Computed values

When ordered HgSe0.5Te0.5 (P3m1, No. 156) ([1-100] axis strained uniaxially by +2.25%) is calculated with DFT-PBEsol, the total energy per atom referenced to zero strain is 1.720 meV atom⁻¹ and the σ_uniaxial (tensile > 0) is 0.834 GPa.
When SrCa2O3 (P-3m1) (at 3 GPa) is calculated with DSH, the calculated Eg is 6.67 eV.
When MgCo5 (P-62m, No. 189) (with the lattice vectors of MgRh5) is calculated with DFT (LDA), the mean density of states in a window of roughly ±0.2 eV centred on EF is 1.580 states/eV per atom and the spin polarisation near the Fermi level is -77.34 %.
We ran DFT-r2SCAN on Sc2CuSn (P4/mmm) and found that its formation energy from the elements is -0.44 eV per atom.
When Cu2SiS2Te (Imm2) is calculated with DFT (LDA), the directional harmonic mean hole mass ⟨1/mh*⟩⁻¹ is 0.285 m_e.
When Co8N (Fm-3m, No. 225) ([001]–[110] shear strain: +3%) is calculated with DFT-HSE06 (remark: doubtful: the cells may be in different spin or electronic states, so their differences needn't come from the stated change), the total magnetic moment per atom is 1.68 μ_B/atom.
We ran DFT-HSE06 on Sc2RuIn (P4/mmm, No. 123) (at a pressure of 1.5 GPa) and found that its mean density of states in a window of roughly ±0.2 eV centred on EF is 0.224 states/eV per atom and its Fermi-surface average of vF is 7.748 10⁵ m/s.
When YRhP (P-62m, No. 189) is calculated with DFT-HSE06, the mean density of states in a window of roughly ±0.2 eV centred on EF is 0.491 states/eV per atom.
When Ba2CaS3 (Immm, No. 71) is calculated with DFT-PBEsol, the directional harmonic mean hole mass ⟨1/mh*⟩⁻¹ is 0.546 m_e, the arithmetic mean of the Voigt and Reuss shear moduli is 28.49 GPa, the Hill-averaged Young's modulus is 71.65 GPa, the Hill-averaged Poisson ratio is 0.258 and the polycrystalline longitudinal sound velocity is 4.696 km/s.
We ran LDA (VWN) on Fe5SiAs (P4/mmm, No. 123) and found that its total magnetic moment per atom is 1.21 μ_B/atom.
When In2GaP3 (I-4m2, No. 119) (at a pressure of 1 GPa) is calculated with DFT-r2SCAN, the unit-cell edge length a is 4.041 Å, the cell parameter along the c axis is 17.27 Å, the density is 4.619 g/cm3, the average nearest-neighbor distance is 2.458 Å, the minimum first-shell distance around P is 2.393 Å and the longest P–neighbour distance in the first coordination sphere is 2.530 Å.
We ran DFT-r2SCAN on Ba2O8IBr3 (C2) and found that its formation energy from the elements is -0.94 eV per atom.
When Hf2Ir6C (Fm-3m, No. 225) is calculated with MACE-MPA-0 (machine-learned potential) (remark: without LO-TO splitting), the top zone-centre optical mode is 449 cm-1.
We ran SevenNet-0 (machine-learned potential) on Cd3Ga3As3SeS2 (Cm, No. 8) and found that its K0 is 49 GPa.
When BeZn2CdTe4 (Pm, No. 6) is calculated with DFT-HSE06, the formation energy from the elements is -0.55 eV per atom.
When Y2AgAuS4 (Pm, No. 6) is calculated with r2SCAN+D3(BJ), the cell volume per atom is 23.0 Å^3/atom.